Calculated properties

Formula & Space group & Case & Theory & Remark & Result \\
\hline
PbSn$_2$S$_2$Se & Cmc2$_1$, No. 36 & (110) surface plane, slab thickness = 5.7 Å & HISS & - & electron affinity 2.98 eV \\
Ca$_6$Mg$_2$N & Fm$\bar{3}$m, No. 225 & (111) surface plane, slab thickness = 17.7 Å & WC & - & density of states within about 0.2 eV of the Fermi level 0.899 states/eV per atom \\
U$_3$Fe$_2$Si$_7$ & P2/m, No. 10 & La substitutional on U ($\mathrm{La_{U}}$) (next to 2 Fe and 12 Si), 1 in every 6 substituted & GGA-PBEsol & - & lattice constant a 3.973 Å; lattice constant b 3.983 Å; lattice constant c 12.32 Å; mean distance from the doped site to its 14 nearest neighbours 2.941 Å; change in volume per atom 2.355 % \\
Mo$_2$Sb$_3$ & C2/m, No. 12 & - & PET-MAD-S 1.6 (machine-learned potential) & - & shear modulus (Hill average) 57.36 GPa; Young's modulus (Hill average) 131.1 GPa; Poisson's ratio (Hill average) 0.143; longitudinal speed of sound in a polycrystal 4.010 km/s; transverse speed of sound in a polycrystal 2.589 km/s; elastic Debye temperature 303.6 K \\
beta-molybdenum digermanide & - & - & WC & - & density of states within about 0.4 eV of the Fermi level 0.259 states/eV per atom \\
Zr$_4$MoGe$_3$ & I4/mcm, No. 140 & - & r2SCAN meta-GGA & - & elastic constant C33 272.2 GPa; elastic constant C44 51.09 GPa; Poisson's ratio (Hill average) 0.280; longitudinal speed of sound in a polycrystal 5.718 km/s; transverse speed of sound in a polycrystal 3.160 km/s; elastic Debye temperature 396.5 K \\
Fe$_5$Si$_2$Ge & I4/mmm, No. 139 & - & WC & doubtful: it includes the strain energy of another functional's geometry & energy of mixing from Fe5Si3 and Fe5Ge3 in the Im-3m structure 14.50 meV/atom \\
Mg2AuAg & Fm-3m & (110) surface, 4.6 Å film & r²SCAN+SOC & - & work function 3.82 eV \\
Ta$_2$NiGe & P2$_1$/m, No. 11 & (100) surface plane, slab thickness = 9.6 Å & HSE12 & - & density of states within about 0.2 eV of the Fermi level 0.407 states/eV per atom \\
NbPt$_{12}$Al$_3$ & P4/mmm, No. 123 & Si substitutional on Al ($\mathrm{Si_{Al}}$) (site 2 of 2), 1 in every 6 substituted & r2SCAN meta-GGA & - & density of states within about 0.4 eV of the Fermi level 0.429 states/eV per atom \\
CaMn$_2$NAs & Cmcm, No. 63 & neutral B at an interstitial site ($\mathrm{B_{i}}$), vs. pure elements, 30 atoms/cell & SevenNet-0+D3(BJ) (machine-learned potential) & - & formation energy 0.94 eV \\
Zr$_2$Mo$_3$Si$_4$ & P2$_1$/c, No. 14 & neutral Mo-on-Zr antisite ($\mathrm{Mo_{Zr}}$), 36-atom supercell & HSE03 & - & density of states within about 0.4 eV of the Fermi level 0.501 states/eV per atom \\